DFT results

| Compound | Space group | Method | E_f [eV/atom] |
|---|---|---|---|
| tetragonal YNbO4 | I41/a | r²SCAN | -3.46 |
| Ba2Ag2PdS4 | #12 | r2SCAN+rVV10 | -1.12 |
| ScNi2Si3 | I4/mmm | GGA-PBE | -0.67 |
| TlScTe2 | #140 | r2SCAN+rVV10 | -0.91 |
| LiFe6PdN2 | P4/mmm | r²SCAN | -0.17 |
| BaBiTeS2 | #64 | r2SCAN+rVV10 | -1.17 |
| ThPdAl | #189 | r²SCAN | -0.83 |
| K2CrReO6 | #186 | r2SCAN+U | -2.09 |
| Ba2La2Cu2Tc2O11 | #123 | r2SCAN+rVV10 | -2.46 |
| KSnSbI6 | #149 | r2SCAN+rVV10 | -0.68 |
| Pa2UAl | #131 | r²SCAN | -0.06 |
| Ti8H7 | #225 | r²SCAN | -0.33 |